DFT results

When NiP2TeO8 in P-1, No. 2 is calculated with r²SCAN+U and HSE06, the electronic permittivity is 3.08, the ionic permittivity is 5.08, the refractive index is 1.76, the birefringence is 0.128, the reflectance below the gap is 0.075 and the electronic polarisability is 15.7 Å³ per formula unit.